First-principles data

LuPtAl [#62], (0 1 0) surface, d_slab = 8.7 Å by MACE-MPA-0 (machine-learned potential) => E_surf 1.37 J m-2
Zr₃AlC₂ MAX phase by HSE12s => electronic density of states near the Fermi level (within about 0.4 eV) 0.230 states/eV per atom
Y2RuNi [P4/mmm], Lu substituting for Y, 1 in 16 by DFT (PBEsol) => ΔE_sub -0.20 eV
B-type Sc₂O₃ [#12], Fe-on-Sc substitution (site 3 of 3), site fraction 1/12 by DFT (PBEsol) => total spin moment per cell 5 μB, maximum local spin moment 3.781 μB
Ni₃CuAl₃ [#160], (112̄0) surface, d_slab = 5.3 Å by EAM (force field) => E_surf 1.44 J m-2
Si₂CGe [#26] by WC => electronic density of states near the Fermi level (within about 0.4 eV) 0.090 states/eV per atom
Co₂Ni₇ [#162], (112̄0) surface, d_slab = 4.2 Å by HSE06 hybrid DFT (remark: doubtful: the run may have ended in a false, metastable or unconverged electronic or spin state) => electronic density of states near the Fermi level (within about 0.2 eV) 0.193 states/eV per atom, spin polarisation in the vicinity of the Fermi level 18.84 %, maximum local spin moment 2.105 μB
AgAsO₃ [#148], neutral native As interstitial, pure-element reservoirs, 30-atom supercell by r2SCAN meta-GGA => E_form 3.21 eV
La₂ZnVO₆ [#148], (112̄0) surface, d_slab = 11.1 Å by r²SCAN+D3(BJ) => electron affinity (EA) 3.83 eV
CdHgTe₂ [#6], Ga-on-Hg substitution (site 1 of 3), site fraction 1/6 by r²SCAN+SOC (remark: doubtful: it includes the strain energy of another functional's geometry) => ΔE_sub 0.33 eV
Mn2Fe2CoPd2Ni [Fmmm] by DFT (PBEsol) => volume per atom 12.5 A^3/atom
Rb4AuBr3 [Cmmm], neutral Rb interstitial, 32-atom cell by r²SCAN+rVV10 => total spin moment per cell 1 μB, maximum local spin moment 0.041 μB
Zr₃TiAs₄ [#156], neutral missing Zr atom (site 3 of 3), 32-atom simulation cell by r2SCAN meta-GGA => average outward displacement of the defect's nearest neighbors -0.068 angstrom, maximum displacement of a host atom from its unrelaxed position 0.114 angstrom
PdAu₄In [#12] by PET-MAD-S 1.6 (machine-learned potential) => G_H 21.72 GPa, VRH-averaged elastic modulus E 61.32 GPa, polycrystalline Poisson's ratio ν (Hill average) 0.412, longitudinal wave velocity of the polycrystalline aggregate 3.033 km s⁻¹, transverse wave speed c_T in a polycrystalline solid 1.174 km s⁻¹, θ_D from elastic constants 152.0 K
FeNb₂O₆ [#12], (0 1 0) surface, d_slab = 7.5 Å by r²SCAN+rVV10 => maximum local spin moment 3.506 μB
Ag2Cu3F8 [C2/m], (110) surface, 5.1 Å film by HSE06 hybrid DFT => IP 7.52 eV
EuH₂C₂O₆ [#38], Si-on-C substitution (site 1 of 3), site fraction 1/8 by GAM (remark: doubtful: it includes the strain energy of another functional's geometry) => ΔE_sub -0.65 eV
TiMo₃Se₃Te₅ [#1] by r2SCAN meta-GGA => electronic density of states near the Fermi level (within about 0.4 eV) 0.420 states/eV per atom
Nb4Co4SiGe3 [P-43m] by revTPSS (remark: doubtful) => directionally averaged hole effective mass (harmonic mean) 0.583 m0
Mo₂WZrS₆Te₂ [#8] by r²SCAN+D3(BJ) => average distance between W and its 3 nearest neighbours 2.400 angstrom, average distance between Mo and its 3 nearest neighbours 2.420 angstrom
Pb3SnSe2Te2 [P1], As substituting for Te (next to 4 Pb and 2 Sn), 1 in 8 by MACE-MPA-0 (machine-learned potential) => ΔE_sub 0.94 eV
K2NaNbO4 [I-4] by SevenNet-l3i5 (machine-learned potential) => volume per atom 20.2 A^3/atom
MgNi₆Ga₈ [#148] by r2SCAN meta-GGA => length of lattice vector a 7.036 angstrom, cell parameter along the c axis 14.50 angstrom, mass density 7.487 g/cm^3, ⟨d_NN⟩ 2.415 angstrom, minimum nearest-neighbour distance 2.407 angstrom
In₄Ga₃BP₈ [#3], neutral O in an interstitial position, pure-element reservoirs, 32-atom supercell by DFT (PBEsol) => E_form -2.20 eV
Ba₂SiSe₂S₂ [#11] by DFT (PBEsol) => ΔE_f -1.56 eV per atom
CaRhBi₂ [#129], (1 0 1) surface, d_slab = 8.2 Å by HSE06 hybrid DFT => calculated E_gap 0.00 eV
Au₂Ag₃ [#71] by WC => electronic density of states near the Fermi level (within about 0.2 eV) 0.264 states/eV per atom
Mg3PtAu2 [P4/mmm], (110) surface, 6.7 Å film by r2SCAN meta-GGA => ⟨d_NN⟩ 2.730 angstrom, film thickness t from the outermost nuclear positions 4.654 angstrom, minimum nearest-neighbour distance 2.604 angstrom
BaZn [#221], (1 1 0) surface, d_slab = 5.6 Å by r2SCAN meta-GGA => electronic density of states near the Fermi level (within about 0.2 eV) 1.124 states/eV per atom
Sc3SiC [Pm-3m], neutral Si-on-C antisite, 35-atom cell by r2SCAN meta-GGA => electronic density of states near the Fermi level (within about 0.4 eV) 0.418 states/eV per atom
La₂Ni₃Zn₅ [#115], neutral missing Ni atom (4-fold site), 30-atom simulation cell by HISS => electronic density of states near the Fermi level (within about 0.4 eV) 0.408 states/eV per atom
beta-Nb₂C [#162], (112̄0) surface, d_slab = 8.1 Å by DFT (PBEsol) => vacuum work function 3.39 eV